Computed values

We ran GGA-PBEsol on a neutral In vacancy (11-fold site) in MgIn8Bi6 (space group R-3) (30-atom cell) and found that its electronic DOS in a window of about ±0.4 eV centered on the Fermi energy is 0.405 states/eV per atom.

When an ordered Cd0.2Zn0.8S0.6Te0.4(010) slab (space group Imm2) (thickness t = 8.1 Å) is calculated with optPBE-vdW, the theoretical band gap is 0.96 eV.

When Si substituting for Ru in Ba2LaRuO6 (space group P-1) (1 in 4) is calculated with r2SCAN meta-GGA (remark: not the ground state), the a-axis length is 6.000 Å, the cell parameter along the b axis is 5.998 Å, the c is 6.001 Å, the average nearest-neighbor distance at the 6-coordinate dopant site is 1.850 Å and the lattice volume change on a per-atom basis is -2.200 %.

We ran r2SCAN meta-GGA on a neutral vacant zinc site in ZnSr2O3 (space group Immm) (pure-element reservoirs, 30-atom supercell) and found that its energy of formation is 3.60 eV.

We ran r2SCAN+D4 on a 2D form of Bi2Sb3GaTe9 (space group Cm) (2L) (remark: doubtful) and found that its ionization potential (IP) is 5.13 eV.

We ran r2SCAN meta-GGA on nitrogen on the oxygen site (site 3 of 3) in Ru2O5 (space group C2/c) (substitution level 1/20) and found that its energy of substitution is 2.97 eV.

We ran GGA-PBEsol on the neutral boron interstitial in Ni3Pt3Fe2 (space group Pmmm) (pure-element reservoirs, 32-atom supercell) and found that its energy of formation is 0.50 eV.

When a neutral vacant silicon site (4-fold site) in NiNbSi2 (space group P4/nmm) (pure-element reservoirs, 32-atom supercell) is calculated with OFR2 (remark: doubtful: it includes the strain energy of another functional's geometry), the energy of formation is 2.89 eV.

Experimentally, undoped MoO3 (α) has a band gap of 3.0 eV (approximate, reported values vary from 2.7 to 3.2 eV). We ran HSE06 hybrid DFT on Y substituting for Mo in MoO3-II (space group P21/m) (1 in 8) and found that its theoretical largest Eg near the Fermi energy is 2.637 eV, its theoretical electronic gap between occupied and empty levels is 2.637 eV, its total spin magnetic moment of the cell is 3 μ_B and its largest local spin magnetic moment μ_spin is 1.629 μ_B.

When gallium on the copper site in Cu2PtMn (space group I4/mmm) (10% Ga-doped) is calculated with HSEsol, the electronic DOS in a window of about ±0.4 eV centered on the Fermi energy is 0.254 states/eV per atom, the spin polarization around the Fermi energy is -14.60 %, the total spin magnetic moment of the cell is 22.18 μ_B and the largest local spin magnetic moment μ_spin is 4.297 μ_B.

We ran HSE12s+SOC on gallium on the platinum site in Pt2B (space group P6_3/mmc) (substitution level 1/16) and found that its electronic DOS in a window of about ±0.4 eV centered on the Fermi energy is 0.313 states/eV per atom.

When the (001) surface of Sc2SbSe (space group Pnma) (6.7 Å film) is calculated with r2SCAN meta-GGA, the average nearest-neighbor distance ⟨dNN⟩ is 2.582 Å, the slab thickness between the outermost nuclei is 5.551 Å and the shortest interatomic distance d_min is 2.464 Å.

We ran optB88-vdW on a neutral vacant tin site (next to 6 S) in a sheet of PtSn2S5Se (supercell size: 27 atoms) (remark: doubtful) and found that its ionization potential (IP) is 5.53 eV.

When Mn2AgAl3 (space group P4/mmm) is calculated with HSE06 hybrid DFT, the electronic DOS in a window of about ±0.4 eV centered on the Fermi energy is 0.284 states/eV per atom, the spin polarization around the Fermi energy is -23.36 % and the largest local spin magnetic moment μ_spin is 3.567 μ_B.

When NiFeSr2O6 (space group Fm-3m) is calculated with HSE06 hybrid DFT, the electronic DOS in a window of about ±0.4 eV centered on the Fermi energy is 0.136 states/eV per atom and the largest local spin magnetic moment μ_spin is 3.322 μ_B.

When a Ni5Co(110) slab (space group P4/mmm) (thickness t = 6.9 Å) is calculated with HSE06 hybrid DFT (remark: doubtful: it includes the strain energy of another functional's geometry), the surface energy σ is 1.40 J m-2.

When a neutral O interstitial in Mg2Si (space group P4/nmm) (24-atom cell) is calculated with HSE06 hybrid DFT, the electronic DOS in a window of about ±0.4 eV centered on the Fermi energy is 0.155 states/eV per atom.

When BaSrCdPBi (space group Cmc21) is calculated with PET-OMat-S (machine-learned potential), the wavenumber of the lowest-lying optical phonon at the Brillouin zone centre (negative if imaginary) is 35.85 cm-1.

When a neutral vacant ruthenium site (next to 1 Ag, 9 Al and 4 Ru) in Al6AgNiRu2 (space group Amm2) (supercell size: 30 atoms) is calculated with optB86b-vdW, the electronic DOS in a window of about ±0.4 eV centered on the Fermi energy is 0.267 states/eV per atom.

We ran HSE06 hybrid DFT on a (10-10)-cut slab of RhAgRb2Cl6 (ca. 12 Å thick, in the ordered crystal's own setting, outermost Rb sites occupied by K) and found that its theoretical Eg^dir is 3.036 eV.

We ran GGA-PBEsol on AuNbSe2 (space group P6_3/mmc) and found that its C44 is 19.17 GPa, its Poisson's ratio from the Hill-averaged bulk and shear moduli is 0.321, its vL (polycrystal) is 4.062 km s⁻¹, its polycrystalline transverse sound velocity is 2.085 km s⁻¹ and its Debye temperature derived from elastic moduli is 253.9 K.

We ran r2SCAN+SOC on a Sc2SiSe(11-20) slab (space group R-3m) (thickness t = 3.8 Å) and found that its ionization potential (IP) is 4.48 eV.

We ran CAM-B3LYP on a neutral Zn-on-Si antisite in Zn2SnSiN4 (space group I-4) (40-atom cell) and found that its theoretical largest Eg near the Fermi energy is 2.120 eV, its theoretical electronic gap between occupied and empty levels is 0.000 eV, its total spin magnetic moment of the cell is 2 μ_B and its largest local spin magnetic moment μ_spin is 0.323 μ_B.

We ran HSE06 hybrid DFT on the (100) surface of CdHg4S2Se3 (space group Imm2) (8.5 Å film) and found that its theoretical Eg^dir is 1.500 eV.